First-principles data

Formula & Symmetry & Case & Method & Result \\
\hline
Br6LiRb2Rh & P-3m1, No. 164 & - & PET-MAD-S 1.6 (machine-learned potential) & formation energy -1.52 eV/atom \\
Fr3OI & P63/mmc & - & PET-MAD-S 1.6 (machine-learned potential) & elastic constant C44 0.63 GPa; Poisson's ratio (Hill average) 0.347; longitudinal speed of sound in a polycrystal 1.432 km/s; transverse speed of sound in a polycrystal 0.693 km/s; elastic Debye temperature 65.53 K \\
TaMoReSe6 & Cm & sheet, 3 layers & PET-OMAD-S+D3(BJ) (machine-learned potential) & cleavage energy 0.89 J/m2 \\
CdPb2S3 & Immm, No. 71 & - & DFT (PBEsol) & bulk modulus 65 GPa \\
Sc3Te4 & Cmmm, No. 65 & lanthanum on the scandium site (LaSc) (site 1 of 2), on 1 of 12 sublattice sites & DFT (r2SCAN) & lattice constant a 8.383 Å; lattice constant b 11.62 Å; lattice constant c 4.182 Å; mean distance from the doped site to its 6 nearest neighbours 3.166 Å; change in volume per atom 1.901 % \\
Ga2Ir2Ta2Zr & R-3m, No. 166 & - & DFT (r2SCAN) & volume 18.2 Å³/atom \\
WMo2C3 & P-62m & neutral B interstitial, 36-atom cell & r²SCAN+SOC & density of states within about 0.4 eV of the Fermi level 0.152 states/eV per atom \\
IrWO5 & Amm2 & N substituting for O (next to 2 W), 5% N & hybrid DFT (HSE06) & density of states within about 0.4 eV of the Fermi level 0.191 states/eV per atom \\
CaMgP2Se6 & R3, No. 146 & atomically thin sheet, thickness of 4 layers & r²SCAN+rVV10 & ionization potential 6.50 eV \\
Cd2S3Se3Zn4 & Cm, No. 8 & - & hybrid DFT (HSE06) & calculated band gap 2.18 eV \\
CaCu2Ni3 & P6/mmm, No. 191 & iron on the nickel site (FeNi), on 1 of 18 sublattice sites & DFT (PBEsol) & density of states within about 0.4 eV of the Fermi level 0.909 states/eV per atom; spin polarisation near the Fermi level -13.75 %; net spin moment of the cell 4.129 μB; largest spin moment on one atom 2.679 μB \\
Pd12Sn3Ti & P4/mmm, No. 123 & - & DFT (PBEsol) & density of states within about 0.4 eV of the Fermi level 0.339 states/eV per atom \\
AlFe2Zn & P4/mmm, No. 123 & - & PET-OMat-S (machine-learned potential) & elastic constant C44 83.67 GPa; Poisson's ratio (Hill average) 0.337 \\
CaScTiPt2 & I-4m2 & - & AM05 & density of states within about 0.4 eV of the Fermi level 0.783 states/eV per atom \\
ordered Sn0.8Ge0.2Se2 & P-3m1, No. 164 & lead on the tin site (PbSn) (site 2 of 2), on 1 of 12 sublattice sites & HSE06+D3(BJ) & calculated widest gap near the Fermi level 0.688 eV; calculated gap between filled and empty levels 0.688 eV \\
(100)-oriented ordered AlP0.8Sb0.2 surface & I-4, No. 82 & slab thickness = 8.8 Å & SCAN+rVV10 & electron affinity 4.48 eV \\